Calculated properties

We ran PBEsol on UCuSn [P6₃/mmc] (+1% equibiaxial strain in (0001)) and found that its volume per atom is 19.3 Å³ per atom.